{"compound": "bulk MnCl2", "space_group": "R-3m", "system": "etch reaction MnCl2(s) + 2 SMe2(g) → MnCl2(SMe2)2(g)", "method": "r²SCAN+rVV10", "ΔE_overall per atom removed [eV]": 0.39}
{"compound": "bulk crystalline CoCl2", "space_group": "R-3m", "system": "etch reaction CoCl2(s) + H2O(g) → CoCl(OH)(g) + HCl(g)", "method": "r²SCAN+rVV10", "ΔE_overall per atom removed [eV]": 3.10}
{"compound": "HfF4(-111)", "system": "reaction Hf* + 4 F* + 4 CH3OH(g) → Hf vacancy + Hf(OCH3)4(g) + 4 HF(g) at a top Hf atom (originally bonded to 6 F), 1.78 nm² cell", "method": "HSE06-D3(BJ)//r²SCAN+rVV10", "remark": "r2SCAN+rVV10 missed its lab check on which materials etch", "ΔE_overall per atom removed [eV]": 4.50}
{"compound": "F-covered monoclinic HfO2(-111), 18.3 F atoms/nm²", "system": "reaction Hf* + 4 F* + Si(CH3)3(OCH3)(g) → Hf vacancy + HfF3(OCH3)(g) + SiF(CH3)3(g) at a top Hf atom (originally bonded to 6 F; already out on the surface, 6.3 Å from its lattice site), in a rebuilt form of the surface, 1.31 nm² cell", "method": "HSE06-D3(BJ)//r²SCAN+rVV10", "remark": "r2SCAN+rVV10 missed its lab check on which materials etch; the surface has many rebuilt forms, and lower ones may exist; the surface is metastable, as it has a lower form", "ΔE_overall per atom removed [eV]": 2.27}
{"compound": "bulk crystalline SnF4", "space_group": "I4/mmm", "system": "etch reaction SnF4(s) + 2 HBr(g) → SnF2Br2(g) + 2 HF(g)", "method": "ωB97M-V//r²SCAN+rVV10", "remark": "only r2SCAN+rVV10 has a lab check's verdict", "ΔE_overall per atom removed [eV]": 0.76}
{"compound": "β-ZrF4(100) with one added ZrF4 unit", "system": "reaction Zr* + 4 F* + SiI4(g) → ZrF3I(g) + SiFI3(g) at the added Zr atom (originally bonded to 6 F), 1.54 nm² cell", "method": "RPBE//r²SCAN+rVV10", "remark": "r2SCAN+rVV10 missed its lab check on which materials etch", "ΔE_overall per atom removed [eV]": -0.33}
{"compound": "amorphous GaF3", "system": "reaction Ga* + 3 F* + C2H6(g) → Ga vacancy + GaF2(C2H5)(g) + HF(g) at a top Ga atom (originally bonded to 5 F), 1.39 nm² cell", "method": "ωB97M-V//r²SCAN+rVV10", "remark": "r2SCAN+rVV10 missed its lab check on which materials etch; one site of one small amorphous model", "ΔE_overall per atom removed [eV]": 3.52}
{"compound": "α-AlF3(01-12) with one added AlF3 unit", "system": "reaction Al* + 3 F* + 2 NH3(g) → AlF(NH2)2(g) + 2 HF(g) at the added Al atom (originally bonded to 5 F), 1.92 nm² cell", "method": "rev-vdW-DF2//r²SCAN+rVV10", "remark": "r2SCAN+rVV10 missed its lab check on which materials etch", "ΔE_overall per atom removed [eV]": 4.68}
{"compound": "bulk PdCl2", "space_group": "Pnnm", "system": "etch reaction PdCl2(s) + HBr(g) → PdClBr(g) + HCl(g)", "method": "RPBE//r²SCAN+rVV10", "remark": "only r2SCAN+rVV10 has a lab check's verdict; another spin state is close in energy", "ΔE_overall per atom removed [eV]": 1.17}
{"compound": "ZnF2(101) surface", "system": "reaction Zn* + 2 F* + 2 Sn(acac)2(g) → Zn vacancy + Zn(acac)2(g) + 2 SnF(acac)(g) at a top Zn atom (originally bonded to 5 F), 1.32 nm² cell", "method": "RPBE//r²SCAN+rVV10", "remark": "r2SCAN+rVV10 missed its lab check on which materials etch", "ΔE_overall per atom removed [eV]": 0.40}
{"compound": "amorphous HfOF2", "system": "reaction Hf* + 4 F* + HI(g) → Hf vacancy + HfF3I(g) + HF(g) at a top Hf atom (originally bonded to 6 F), 1.39 nm² cell", "method": "rev-vdW-DF2//r²SCAN+rVV10", "remark": "r2SCAN+rVV10 missed its lab check on which materials etch; one site of one small amorphous model", "ΔE_overall per atom removed [eV]": 2.61}